Simulation summary

Q: What does rev-vdW-DF2 give for the reaction AlH3(N(CH3)3)* → AlH2(N(CH3)3)* + H* on Al/Ir-terminated IrAl(110) precovered with 6.8 Cl per nm² (1.02 nm² cell) (remark: the saddle has no imaginary mode on a rigid slab)?
A: The Al-H bond length in the transition state (breaking bond) is 2.01 angstrom, the net adsorbate charge at the transition state from Bader analysis is 0.86 e and the ZPE correction to E_a,fwd is 0.00 eV.